{"formula": "a-InGaZnO4", "case": "O atom (neighbours Zn at 1.97 Å (which has 2 O), Zn at 2.01 Å (4 O), In at 2.20 Å (6 O), In at 2.23 Å (6 O); 2.42 Å from the defect) at an O vacancy holding one H (charge -1; as H on metal; the missing O was bonded to 1 Ga and 2 Zn; nearest metals Ga at 1.7 Å, Zn at 1.9 Å, Zn at 2.1 Å, Ga at 3.2 Å and Ga at 3.6 Å)", "xc": "HSE06 on r2SCAN geometries", "remark": "such values missed their lab check; a learned potential made the glass; it may ionize in a larger cell; metals trap two of the electrons, and in HSE06 such forms are almost never as stable as charge +1", "¹⁷O quadrupolar coupling constant C_Q [MHz]": 2.94, "η (EFG)": 0.37}